When the initial uptake of tetrakis(dimethylamido)hafnium after the inhibitor 3-hexyne (100 Pa; a full layer wherever it stays) on bare Pt(111) versus amorphous HfO2 with 6.7 OH per nm² (precursor at 10 Pa) is calculated with transition-state theory on optB88-vdW//r2SCAN+rVV10 (no better than guessing on published processes) (remark: r2SCAN+rVV10 missed its lab check on sticking probabilities; first steps on ideal surfaces, not a film's selectivity; one patch of a glass that a learned potential made; this approach missed its lab check on selectivity; uptake on Pt(111) is rough), the log10 uptake rate on Pt(111) minus log10 uptake rate on HfO2 at 150 °C is -15.8, the log10 uptake rate on Pt(111) minus log10 uptake rate on HfO2 at 250 °C is -14.7 and the log10 uptake rate on Pt(111) minus log10 uptake rate on HfO2 at 350 °C is -13.9.